{"compound": "tetragonal silver tin diselenide", "space_group": "I4_1/amd", "method": "HSEsol", "calculated band gap [eV]": 0.00}
{"compound": "TbMn2Ge2", "space_group": "I4/mmm", "method": "DFT (PBE)", "V/N [Å³ per atom]": 16.9}
{"compound": "orthorhombic Eu3SBr4", "space_group": "Amm2", "method": "r2SCAN+U, with Eu²⁺ and U = 5 eV", "energy position of the first unoccupied 4f state from r²SCAN+U [eV]": 10.6, "position of the highest occupied 4f level (r2SCAN+U) [eV]": 0.6}
{"compound": "LiZnP", "space_group": "F-43m", "method": "a fit to the RPA's screening (on r2SCAN's bands)", "screening parameter μ [Å⁻¹]": 1.25}
{"compound": "cubic perovskite sodium trifluoroberyllate", "method": "r2SCAN meta-GGA", "V/N [Å³ per atom]": 8.7}
{"compound": "Rb2Mn3Te4", "space_group": "Ibam", "method": "r2SCAN+rVV10", "V/N [Å³ per atom]": 32.8}
{"compound": "monoclinic cobalt diantimonide", "measured": "band gap = 0.17 eV (thermal gap)", "method": "HSE06 hybrid DFT", "calculated band gap [eV]": 0.00}
{"compound": "hexagonal Fe3Mo2Nb2", "space_group": "P6/mmm", "system": "double counting: fixed, kelvin: 600", "method": "PBEsol+DMFT at 600 K with a fixed double counting", "minimum of the magnetic-ion character at the VBM and at the CBM (DMFT, 0 if gapless or if the gap is set by a wide band) [%]": 0.0}
{"compound": "orthorhombic Si2H3", "space_group": "Cmce", "method": "DFT (PBE)", "theoretical density [g/cm^3]": 1.11, "E_hull (compound itself excluded from the hull) [meV/atom]": 14, "cohesive energy [eV per atom]": 3.17}
{"compound": "BaAl2", "space_group": "P6/mmm", "method": "r2SCAN meta-GGA", "bulk modulus K [GPa]": 39}
{"compound": "monoclinic Gd5KS6", "space_group": "C2/m", "method": "r2SCAN meta-GGA", "ΔHf [eV per atom]": -2.18}
{"compound": "monoclinic MnNaGe2O6", "space_group": "C2/c", "method": "r2SCAN+U+rVV10", "calculated smallest valence-to-conduction band separation at the same k-point [eV]": 1.24}
{"compound": "hexagonal TlPtTm", "space_group": "P-62m", "method": "DFT (PBE)", "modulus of elasticity in shear [GPa]": 30.4, "elastic modulus (E) [GPa]": 83}
{"compound": "rhombohedral TbTl4Te5", "space_group": "R-3m", "method": "r2SCAN+rVV10", "V/N [Å³ per atom]": 33.3}
{"compound": "monoclinic MoAlYO6", "space_group": "P2_1", "method": "DFT (PBE)", "theoretical density [g/cm^3]": 3.60, "E_hull (compound itself excluded from the hull) [meV/atom]": 108, "cohesive energy [eV per atom]": 6.33}
{"compound": "orthorhombic copper difluoride", "space_group": "Pna2_1", "method": "r2SCAN+rVV10", "calculated band gap [eV]": 1.11}
{"compound": "rhombohedral cadmium metatitanate", "method": "DFT (PBE)", "net magnetic moment μ [μB per atom]": 0.00}
{"compound": "tetragonal AlMgBO4", "space_group": "I-4", "method": "r2SCAN meta-GGA", "net magnetic moment μ [μB per atom]": 0.00}
{"compound": "CeCo2AsN", "space_group": "Cmcm", "method": "r2SCAN meta-GGA", "theoretical density [g/cm^3]": 8.39, "E_hull (compound itself excluded from the hull) [meV/atom]": 14, "cohesive energy [eV per atom]": 5.01, "Fermi-level density of states [per eV per atom]": 0.66}
{"compound": "tetragonal BeCu2S2", "space_group": "I-42d", "method": "r2SCAN+rVV10", "theoretical density [g/cm^3]": 4.25, "E_hull (compound itself excluded from the hull) [meV/atom]": 186, "cohesive energy [eV per atom]": 4.10}
{"compound": "tetragonal In5CoLa", "space_group": "P4/mmm", "method": "r2SCAN meta-GGA", "V/N [Å³ per atom]": 23.4}
{"compound": "tetragonal MnSr2I4F2", "space_group": "P-4m2", "method": "r2SCAN+rVV10", "V/N [Å³ per atom]": 30.4}
{"compound": "monoclinic Mn7Ti6H2", "space_group": "C2/m", "method": "DFT (PBEsol)", "theoretical density [g/cm^3]": 6.51, "Fermi-level density of states [per eV per atom]": 0.93}
{"compound": "rhombohedral yttrium monoaluminate", "space_group": "R-3c", "method": "r2SCAN meta-GGA", "net magnetic moment μ [μB per atom]": 0.00}